| compound | space group | case | method | remark | result |
|---|---|---|---|---|---|
| H transfer to the surface (Si3H8* → SiH3SiH2SiH2* + H*) on the Si-terminated (112) slab of tetragonal WSi2 with a preadsorbed Br layer of 6.4 atoms nm⁻² | - | slab cell with a surface area of 1.24 nm² | rev-vdW-DF2 | this method missed its lab check on clean surfaces' barriers; the surface itself rearranges; the layer has a lower arrangement that the search missed; the layer rearranges into a higher form than its reference, and a lower one may exist; the saddle is mainly another motion than the bond's breaking | intrinsic activation energy of the surface step, from the adsorbed reactant 1.12 eV |
| 2H-MoTe2:Zr (P63/mmc, [Zr] = 5.4×10²⁰ cm⁻³, 4.17% of Mo sites) | - | bulk layered material, dopants in the neutral charge state, periodically repeated, pristine-host r2SCAN+rVV10 cell, C2v (mm2) point symmetry at the dopant site, without SOC | TASK on r2SCAN+rVV10 geometries | not checked against measurements; another form is close in energy, and other methods may prefer it | computed center of gravity of the majority-spin in-gap impurity band relative to the valence-band maximum 0.73 eV; computed minimum energy E_min of the impurity-derived majority-spin gap states (vs. VBM) 0.55 eV; computed energy above E_v of the top of the majority-spin impurity band in the band gap 0.82 eV; in-gap impurity band filling (majority spin) 0.0 %; Zr-projected weight of the in-gap impurity band (majority spin) 1 %; in-gap IB weight on the NN atoms of Zr (majority spin, ↑) 6 % |
| monoclinic ZrO2 | No. 14 | Mn(Zr) defect, charge +1, spin 2, about C1 symmetry, nucleus: Zr with 7 O at 2.04 to 2.28 Å, 3.14 Å from the atom with the most spin | DD-PBE0 on HSE06 geometries | hardly checked against measurements for such a metal; the isotropic part is numerically unsure by about 3 MHz; the isotropic part lacks core polarization | ⁹¹Zr isotropic hyperfine coupling constant -3.72 MHz |
| luzonite-type Ga3AlAs4 | - | O(i) defect, ordered alloy | DD-RSH-CAM | a lower state may be missing; this method missed its lab check | (0/2−) level relative to the valence band maximum 1.45 eV; (0/2−) level's depth below the conduction band minimum 0.44 eV |